PBEsol run on lead zinc telluride (Pb₇ZnTe₈) in Pmmm finished: wavenumber of the lowest-lying optical phonon at the Brillouin zone centre (negative if imaginary) = -96.81 cm^-1
PBEsol run on intermetallic ZnCu₅ in P4/mmm finished: calculated band gap = 0.00 eV
PBEsol+D3 run on lithium indium sulfide (LiInS₂) in R3̄m finished: modulus of rigidity (Hill average) = 42.04 GPa, polycrystalline Young's modulus (Hill) = 101.7 GPa, single-crystal elastic constant C11 = 131.7 GPa, single-crystal elastic constant C12 = 34.98 GPa, single-crystal elastic constant C13 = 28.27 GPa
PBEsol run on Ag2Al2SeS3 in C2 finished: static ε_r = 8.7
r²SCAN run on intermetallic Hf₂ZrTa₃Ti₆ in Cmmm finished: density = 9.402 g/cm^3, average nearest-neighbor distance = 2.816 Å, lattice parameter along the a axis = 4.871 Å, lattice parameter b = 14.60 Å, c lattice constant = 6.347 Å, mean bond length between the Ti site and its 14 nearest neighbours = 3.101 Å
PBEsol run on intermetallic TaAgNi₂ in I4/mmm finished: wavenumber of the lowest-lying optical phonon at the Brillouin zone centre (negative if imaginary) = 119.6 cm^-1
RS-DDH run on NbTlOBr₄ in C2 finished: calculated band gap = 2.15 eV
r²SCAN run on SrZn2PbTeSe3 in Pm finished: m_h* (harmonic average over directions) = 0.538 m_0
r²SCAN run on Ag₄SiGeSe₆ in Cm finished: wavenumber of the lowest-lying optical phonon at the Brillouin zone centre (negative if imaginary) = 14.38 cm^-1
PET-MAD-S 1.6+D3(BJ) (machine-learned potential) run on BiScSb₂Se₂Te₄ in Pm finished: average volume per atom = 30.6 A^3/atom
PBEsol run on mercury zinc sulfide (Hg₂Zn₃S₅) in R3m, +1% [112̄0] uniaxial strain finished: wavenumber of the lowest-lying optical phonon at the Brillouin zone centre (negative if imaginary) = 22.91 cm^-1
MACE-MPA-0 (machine-learned potential) run on Zr3O2S in P63/mmc finished: bulk modulus = 203 GPa